At the HSE06 level, rhombohedral AgIrF6(01-12) [R-3] (top layer F, then 2 F, from the bulk band edges) shows an electron affinity of 7.08 eV. At the HSE06 level, the (100) surface of CdZn3Se4 [Amm2] (ending in CdZnSe2 over Zn2Se2, from the bulk band edges) shows an electron affinity of 4.08 eV. At the r2SCAN level, monoclinic SrB2S4(010) [P21/c] (top layer S, then B, from the bulk band edges) shows an electron affinity of 2.62 eV. According to r2SCAN, triclinic CaZrGeO5(110) [P-1] (top layer 2 O, then O, from the bulk band edges) has an electron affinity of 2.81 eV. According to HSE06, cubic Ru2HfSi(111) [Fm-3m] (top layer half a layer of Hf, then Ru, from the bulk band edges) has an electron affinity of 2.02 eV. According to HSE06, tetragonal RuGa3(001) [P42/mnm] (top layer RuGa, then Ga, from the bulk band edges) has an electron affinity of 3.88 eV. Measurements on ZnS (phase not stated) find an electron affinity of 3.9 eV (300 K). At the HSE06 level, 15R-ZnS(01-12) (top layer half a layer of S, then Zn, S, Zn and S, from the bulk band edges) shows an electron affinity of 3.54 eV. At the r2SCAN level, tetragonal Nb2RuPtSn2(101) [I-42d] (top layer half a layer of NbSn, then Pt, NbSn and Ru, from the bulk band edges) shows an electron affinity of 3.90 eV. According to r²SCAN+U, trigonal MgZnMnF6(10-11) [P-31c] (top layer F, then Zn and F, from the bulk band edges) has an electron affinity of 2.80 eV. At the HSE06 level, tetragonal NdZnAsO(100) [P4/nmm] (top layer NdZnAsO, then NdZnAsO, from the bulk band edges) (remark: 4f levels left out) shows an electron affinity of 2.47 eV. At the r²SCAN+U level, the (100) surface of Ga2CrMoO6 [C2/c] (ending in Ga over O, from the bulk band edges) shows an electron affinity of 4.27 eV. At the HSE06 level, the (001) surface of Ba2ZnO2F2 [I4/mmm] (ending in F over Ba, from the bulk band edges) shows an electron affinity of -0.04 eV. According to HSE06, the (010) surface of RbCuO2 [Cmcm] (ending in Rb over 2 O, from the bulk band edges) has an electron affinity of 1.37 eV. According to HSE06, the (100) face of neighborite (NaMgF3) (top layer 2 F, then Na, from the bulk band edges) has an electron affinity of 1.08 eV. At the HSE06 level, orthorhombic CdSnAsP(011) [I212121] (top layer half a layer of As, then Cd, from the bulk band edges) shows an electron affinity of 4.07 eV. At the r²SCAN+rVV10 level, the (10-1) surface of Sr2ZnSbN [P21/m] (ending in Sb over Sr, from the bulk band edges) shows an electron affinity of 2.90 eV.